{"formula": "Ge₅Si₂C", "sg": "Cmm2", "xc": "r2SCAN", "cell parameter a [Å]": 7.495, "unit-cell parameter b [Å]": 7.561, "lattice parameter c [Å]": 5.323}
{"formula": "Pt₃Ni₅", "sg": "Cmmm", "case": "Co on the Pt site (Co(Pt)) (next to 8 Ni and 4 Pt), 1 of 12 replaced", "xc": "r2SCAN", "cell parameter a [Å]": 7.214, "unit-cell parameter b [Å]": 7.412, "lattice parameter c [Å]": 3.713, "average nearest-neighbor distance at the 12-coordinate dopant site [Å]": 2.572, "change in cell volume per atom [%]": -1.120}